| formula | space group | system | functional | highest stable charge state [e] | lowest charge state that is stable [e] |
|---|---|---|---|---|---|
| luzonite Ga₃AlAs₄ | P4̄3m, cubic | substitutional W on the Al site, atomically ordered alloy | r2SCAN with HSE06 band edges | 1 | -1 |